silicon dangling bond with two Si neighbors and one O neighbor, near the interface between Si(001) and HfO₂, 0.6 Å into the Si from interface 2, the lower (001) face of Si against HfO2, total charge 0, reaction: among the atoms of Si-F + H2O, a step that breaks Si-F, Hf-O, O-Hf, Hf-O and O-H and forms Si-O, O-Hf, O-H, Hf-F and Hf-O / RPBE (remark: one path at one site in one model; a more direct path may be much lower; an end point may not be fully relaxed; the products have a lower arrangement; not checked against measurements) / barrier height for the reverse reaction 0.37 eV
bare InN(0001)-2×2 surface with In adatoms, reaction H2(g) → H* + H* (dissociative adsorption; H goes to the In adatom and H to the In rest atom) at an adatom and the nearest rest atom (bare In and bare In), 1.30 nm² cell / HSE06-D3(BJ)//r²SCAN+rVV10 (remark: r2SCAN+rVV10 missed its lab check on barriers; its electronic state is in doubt; the path was followed in a higher electronic state) / activation energy for the back reaction 1.25 eV
Ge(111) with a monolayer of H (one on each outermost Ge atom), etch step (*Ge)GeF3 + HF(g) + NH3(g) → *GeH + GeF4(g) + NH3(g) (HF breaking the last Ge-Ge back bond, with NH3 as the proton's relay; once the site has reacted with 2 HF), 1.25 nm² cell / rev-vdW-DF2//r²SCAN+rVV10 (remark: r2SCAN+rVV10 missed its lab check on barriers; a higher saddle may lie on the way; a lower path may exist; may include the relief of strain in an etched pit; the saddle covers only a later part of the step; the saddle covers only part of the step) / reverse barrier height measured from the adsorbed product state 0.44 eV
otherwise H-terminated 4H-SiC(11-20), reaction AlCl3(g) → AlCl2* + Cl* (dissociative adsorption; AlCl2 goes to the C atom and Cl to the Si atom) at two bonded surface atoms (bare Si and bare C), 1.07 nm² cell / r²SCAN+rVV10 (remark: this method missed its lab check on barriers; a higher saddle may lie on the way; the saddle covers only a later part of the step; the saddle covers only part of the step) / backward energy barrier 0.07 eV
clean (0001) surface of Co, reaction MoF6 → MoF5* + F* (dissociative adsorption), 0.84 nm² cell / r²SCAN+rVV10 (remark: this method missed its lab check on barriers; a higher saddle may lie on the way; the saddle covers only a later part of the step; the saddle covers only part of the step) / activation energy for the back reaction 0.21 eV
clean (110) facet of GaP, etch step *PH2 + *PH → *P + PH3(g) (PH3 forming from PH2 and a neighbouring PH; once the site has reacted with 3 HBr), 1.25 nm² cell / HSE06-D3(BJ)//r²SCAN+rVV10 (remark: not checked against measurements; the initial surface may have a lower form; the product's form varies between like surfaces) / reverse barrier height measured from the adsorbed product state 0.90 eV
In DB (neighbors: 2 P, 1 O) near the Al₂O₃/InP(001) interface (In-terminated InP), 0.4 Å into the InP from interface 2, the lower cation-terminated (001) face of InP against Al2O3, total charge +1, reaction: In-H → bare In + H in a nearby bond / HSE06 (remark: one path at one site in one model; the atom ends bonded to another, not bare; the bonds that change differ from those named; the products have a lower arrangement; not checked against measurements) / barrier height for the reverse reaction 0.60 eV
clean (111)B surface of InAs with 2×2 reconstruction, reaction Ga(CH3)3(g) → Ga(CH3)2* + CH3* (dissociative adsorption) at two atoms of one trimer (bare As and bare As), 1.92 nm² cell / rev-vdW-DF2//r²SCAN+rVV10 (remark: r2SCAN+rVV10 missed its lab check on barriers; other bonds change too) / activation energy for the back reaction 0.59 eV